At the DD-r2SCAN level, F on O's site next to Fe on Ga's site in β-Ga2O3 [C2/m] (in its lowest form at each charge) (remark: the supercell may bias an open shell's anisotropy; not checked against measurements) shows a slope of the defect formation energy versus biaxial strain in the (001) plane (tensile positive) for charge state 0 of -106 meV/% and a strain coefficient of the formation energy for uniaxial stress along [100], tension positive, charge state q = 0 of -10 meV/%.
At the r2SCAN on HSE06 geometries level, Ta on Hf's site next to Y on Hf's site in HfO2 [Pca21] (charge +1, spin 1/2, about C1 symmetry, nucleus: Ta with 7 O at 1.92 to 2.25 Å, part of the defect, 4.84 Å from the atom with the most spin) (remark: the electron may be partly the host's own) shows a Voronoi spin population of the atom of 0.000 electrons.